Calculated properties

HSE06 on r²SCAN geometries predicts that an O atom (bonded to 1 In and 2 Ga; to 1 In, 2 Ga and 1 Zn without the defect; 2.82 Å from the defect) at an O vacancy holding two H (charge 0; as two H on metals; the missing O was bonded to 1 In, 1 Ga and 2 Zn; nearest metals Ga at 1.9 Å, Zn at 2.1 Å, Zn at 3.1 Å, In at 3.3 Å and In at 3.4 Å) in InGaZnO4 quenched into the amorphous state at 270 K ps⁻¹ (remark: such values missed their lab check; a learned potential made the glass; includes a lasting rearrangement of the glass) has a quadrupole coupling C_Q of ¹⁷O of 4.56 MHz.